DFT results

At the r2SCAN+rVV10 level, the Ba3P(11-20) surface [P63/mcm, hexagonal] shows a WF of 2.5 eV. According to r²SCAN, the (001) surface of Hf2Zr2CuAu [P4/mmm] has a WF of 4.5 eV. At the r2SCAN+rVV10 level, the Pt3Ge2Te(011) surface [Pnma, orthorhombic] shows a WF of 4.8 eV. According to r2SCAN+rVV10, the ZrNi2Be3(20-21) surface [P6/mmm, hexagonal] has a WF of 4.2 eV. At the r2SCAN+rVV10 level, the (201) surface of AgTe2 [Pa-3] shows a WF of 5.0 eV. Experimentally, Cu3Ge (ε1, orthorhombic, Pmmn) has a work function of 4.47 eV (film, epitaxial on c-plane sapphire, average, calibrated against HOPG, KPFM). According to r²SCAN, the ε1-Cu3Ge(010) surface has a WF of 4.8 eV. At the r²SCAN level, the CaZn9Si2(112) surface [I41/amd, tetragonal] shows a WF of 4.3 eV. According to r²SCAN, the LiMoN2(0001) surface [P63/mmc, hexagonal] has a WF of 3.0 eV.